DFT results

Task: estimate the r²SCAN+rVV10 result for neutral interstitial O (Oᵢ) in indium rhenium oxide In₆ReO₁₂ [R-3] (38-atom supercell, referenced to the pure elements) (remark: doubtful: it includes the strain energy of another functional's geometry).
Answer: defect formation enthalpy ΔH_f -0.58 eV

Task: estimate the DFT (LDA) result for a neutral Y interstitial in Y3Au2Ga [P4/mmm] (24-atom cell).
Answer: electronic density of states near the Fermi level (within about 0.4 eV) 0.665 states/eV per atom

Q: What does GAM give for a substitutional As impurity at the Si site (As_Si) in lanthanum aluminum silicide La₂AlSi [Pmc2₁] (on 1 of 8 sublattice sites)?
A: The electronic density of states near the Fermi level (within about 0.4 eV) is 1.052 states/eV per atom.

Q: What does Stillinger-Weber (force field) give for Zn₂Cd₃HgS₄Se₂ [P1]?
A: The incompressibility is 67 GPa.

Q: What does DFT-PBEsol give for Cl substituting for S (site 1 of 2) in HgZnS2 [Pna21] (1 in 16)?
A: The energy of substitution is 0.40 eV.

Task: estimate the MS-PBEl result for a substitutional Ti impurity at the Sc site (Ti_Sc) in intermetallic Sc₂Ni₃Zn [P6₃/mmc] (on 1 of 12 sublattice sites) (remark: doubtful: it includes the strain energy of another functional's geometry).
Answer: energy of substitution 0.55 eV

Q: What does rVV10 give for a neutral Te vacancy (V_Te) (site 1 of 5) in Bi₃SbSTe₅ [Cm] (30-atom supercell, referenced to the pure elements)?
A: The defect formation enthalpy ΔH_f is 1.59 eV.

Task: estimate the MACE-MPA-0 (machine-learned potential) result for RbK2PtO4 [I-4m2].
Answer: formation energy -1.21 eV per atom

Task: estimate the DD-r²SCANH result for a neutral Cs vacancy (V_Cs) in cesium potassium mercury arsenide Cs₂K₂HgAs₂ [R-3m] (28-atom simulation cell) (remark: doubtful).
Answer: total spin magnetic moment of the cell 1 μB

Task: estimate the PBEsol+DMFT result for the manganese iron silicide MnFeSi₂ [P2₁].
Answer: largest long-lived d-shell local moment in the paramagnetic state 0.539 μB, maximum instantaneous local moment of a d shell 1.890 μB and quasiparticle mass enhancement factor m*/m_b 1.534

Q: What does hybrid DFT (HSE06) give for a neutral Te antisite on the Y site (Te_Y) in lanthanum yttrium scandium telluride La₃Y₂ScTe₆ [C2/m] (36-atom supercell, referenced to the pure elements) (remark: doubtful: it includes the strain energy of another functional's geometry)?
A: The defect formation enthalpy ΔH_f is 1.47 eV.

Q: What does vdW-DF2 give for Te substituting for Se (site 3 of 4) in 4H-NbSe2 [P-6m2] (1 in 24)?
A: The electronic density of states near the Fermi level (within about 0.4 eV) is 0.774 states/eV per atom.

Q: What does hybrid DFT (HSE06) give for the (110) face of intermetallic RhCu₅ [P4/mmm] (3.7 Å slab)?
A: The workfunction is 4.65 eV.

Task: estimate the r²SCAN+rVV10 result for the titanium cobalt germanide TiCo₄Ge₆ [I-42m] (remark: doubtful: it includes the strain energy of another functional's geometry).
Answer: formation energy -0.15 eV per atom

Task: estimate the PET-MAD-S 1.6 (machine-learned potential) result for intermetallic MgY₃Ir₃Zn₂ [Amm2] (remark: without LO-TO splitting).
Answer: highest-frequency Γ mode without LO–TO splitting 290 cm-1

Q: What does WC give for the (010) surface of YRh2Bi2 [Pmmn] (9.5 Å film) (remark: doubtful: it includes the strain energy of another functional's geometry)?
A: The γ_surf is 0.87 J m⁻².

Task: estimate the r²SCAN+rVV10 result for YCuBC [P4/nmm].
Answer: computed E_gap 0.00 eV

Q: What does DFT (r2SCAN) give for a neutral Ga antisite on the Si site (Ga_Si) (4-fold site) in barium gallium aluminum silicide Ba₂GaAl₄Si₃ [P-4m2] (40-atom supercell, referenced to the pure elements)?
A: The defect formation enthalpy ΔH_f is -0.48 eV.

Task: estimate the MS1 result for a substitutional Zr impurity at the Ti site (Zr_Ti) in ordered TiPdIn₀.₅Ga₀.₅ [P-6m2] (on 1 of 12 sublattice sites).
Answer: electronic density of states near the Fermi level (within about 0.4 eV) 0.647 states/eV per atom

Q: What does DFT-PBEsol give for Ba2RuRhGe2 [P-4m2] (remark: doubtful)?
A: The c lattice constant is 8.294 Å.

Task: estimate the HISS result for the (101) face of Tl₂MnCl₂Br₄ [I4/mmm] (11.4 Å slab).
Answer: ionization energy 7.65 eV

Q: What does hybrid DFT (HSE06) give for the (110) face of intermetallic Ta₅Fe [P4/mmm] (4.5 Å slab)?
A: The magnetic moment is 0.12 μB per atom.

Q: What does DD-r²SCANH give for ordered Sn₀.₅Ge₀.₅SSe [P2₁/m]?
A: The computed largest gap near E_F is 1.220 eV and the computed HOMO-LUMO energy gap ΔE_HL is 1.220 eV.

Task: estimate the DFT (r2SCAN) result for Ba2MgZn3Si4 [P-4m2].
Answer: electronic density of states near the Fermi level (within about 0.4 eV) 0.228 states/eV per atom

Task: estimate the MACE-MPA-0 (machine-learned potential) result for intermetallic Ti₄Ir₂Co [R-3m].
Answer: C44 55.41 GPa, Poisson's ratio ν_H in the Hill approximation 0.349, polycrystalline longitudinal elastic wave velocity v_l 5.012 km/s, polycrystalline shear wave velocity 2.416 km/s and Debye temperature from elastic constants 320.8 K

Task: estimate the hybrid DFT (HSE06) result for Al₃AsSb₂ [P6₃mc].
Answer: computed lowest direct band-gap energy E_dir 0.990 eV and hole eff. mass (directional harmonic avg.) 0.244 m₀

Q: What does DFT-PBEsol give for a substitutional Ta impurity at the vanadium site (Ta_V) in magnesium vanadium oxide MgVO₃ [Cmcm] (on 1 of 6 sublattice sites)?
A: The total spin magnetic moment of the cell is 4 μB and the largest on-site spin moment is 0.748 μB.

Q: What does rVV10 give for a two-dimensional structure of hafnium titanium telluride HfTi₂Te₆ [P-31m] (2 layers thick)?
A: The energy of cleavage is 0.48 J m⁻².

Task: estimate the DFT (r2SCAN) result for a substitutional Sr impurity at the K site (Sr_K) in potassium ruthenium oxide KRuO₄ [I4₁/a] (on 1 of 4 sublattice sites) (remark: doubtful).
Answer: electronic density of states near the Fermi level (within about 0.4 eV) 0.375 states/eV per atom, spin polarization near the Fermi level 92.39 % and total spin magnetic moment of the cell 5 μB

Task: estimate the DFT (r2SCAN) result for a neutral Al antisite on the Ag site (Al_Ag) (next to 6 Ag, 1 Al and 7 Mg) in intermetallic Mg₃Ag₄Al [R-3m] (32-atom simulation cell).
Answer: electronic density of states near the Fermi level (within about 0.4 eV) 0.237 states/eV per atom

Q: What does DFT-PBEsol give for a neutral Mo vacancy (V_Mo) (next to 2 Co, 10 Mo and 2 Ti) in intermetallic TiMo₆Co [C2/m] (24-atom simulation cell)?
A: The electronic density of states near the Fermi level (within about 0.4 eV) is 0.977 states/eV per atom, the spin polarization near the Fermi level is -0.65 %, the total spin magnetic moment of the cell is 3.929 μB and the largest on-site spin moment is 1.294 μB.

Q: What does DFT (r2SCAN) give for the (11-20) surface of TiMoC [R3m] (7.5 Å film)?
A: The workfunction is 3.31 eV.